Computed values

α-aluminum oxide, vacancy–Ga defect pair (V(O)–Ga(Al)), charge +1, spin 1/2, about C1 symmetry, nucleus: O with 3 Al at 1.85 to 1.98 Å and 1 Ga at 2.03 Å, 2.03 Å from the atom with the most spin; r2SCAN on HSE06 geometries (remark: this charge is never the stable one; in a test radical the isotropic part was over 25% off the all-electron value); isotropic ¹⁷O HFCC -24.9 MHz; uniaxial hyperfine constant b of the oxygen-17 nucleus (A∥ = a + 2b) -8.13 MHz
monoclinic ZrO2 (P21/c), Hg on Zr's site, charge -1, spin 1/2, about C1 symmetry, nucleus: O with 3 Zr at 2.05 to 2.16 Å, 2.68 Å from the atom with the most spin; r2SCAN on HSE06 geometries (remark: this charge is never the stable one; in a test radical the isotropic part was over 25% off the all-electron value); isotropic ¹⁷O HFCC -4.96 MHz; uniaxial hyperfine constant b of the oxygen-17 nucleus (A∥ = a + 2b) -4.72 MHz
ordered Hf0.5Zr0.5O2 (#7), Ti–La defect pair (Ti(Hf)–La(Zr)), polar orthorhombic phase, Hf and Zr in alternate (001) planes, charge 0, spin 1/2, about C1 symmetry, nucleus: O with 1 O at 2.13 Å, 1 Hf at 2.14 Å, 2 Zr at 2.17 to 2.22 Å and 1 Ti at 2.59 Å, with the most spin; r2SCAN on HSE06 geometries (remark: a lower, rearranged state exists; in a test radical the isotropic part was over 25% off the all-electron value); isotropic ¹⁷O HFCC -90.0 MHz; uniaxial hyperfine constant b of the oxygen-17 nucleus (A∥ = a + 2b) -80.3 MHz
cubic yttria, N–Al defect pair (N(O)–Al(Y)), charge 0, spin 1/2, on the Y site with 6 O at a mean 2.28 Å, about C1 symmetry, nucleus: O with 3 Y at 2.17 to 2.20 Å, 2.83 Å from the atom with the most spin; PBEsol on HSE06 geometries; isotropic ¹⁷O HFCC -10.2 MHz; uniaxial hyperfine constant b of the oxygen-17 nucleus (A∥ = a + 2b) -11.6 MHz; eQV_zz/h at the ¹⁷O nucleus 0.97 MHz; site spin magnetisation (Voronoi-cell integration) 0.076 electrons